| compound | symmetry | theory | result |
|---|---|---|---|
| C22H18O6 | C2 | r2SCAN+rVV10 | ratio of bulk to shear moduli (K/G) 2.63; longitudinal elastic wave velocity (v_l) 3.94 km s⁻¹; shear-wave speed c_s 1.98 km s⁻¹; mean sound velocity v_m 2.22 km s⁻¹; Debye characteristic temperature 318 K; minimum lattice thermal conductivity κ_min 1.0 W/mK |
| V3Ru3Pt2 | Pmmm | r2SCAN | worst-axis ρ_0λ 14.5 ×10⁻¹⁶ Ω m²; degree of transport spin polarisation 8 % |